First-principles data

DFT (PBE) gives a neutral O monovacancy (next to 1 Cd, 1 Fe and 4 Mg) in Mg6CdFeO8 (space group P4/mmm, tetragonal) (32-atom supercell) a density of states within about 0.4 eV of the Fermi level of 0.169 states/eV per atom, a spin polarisation near the Fermi level of -86.66 %, a net spin moment of the cell of 7.999 μB and a largest spin moment on one atom of 3.564 μB.
r2SCAN+D3(BJ) gives thorium tritelluride (space group P21/m, monoclinic) a mean spacing of the layers of 10.41 Å.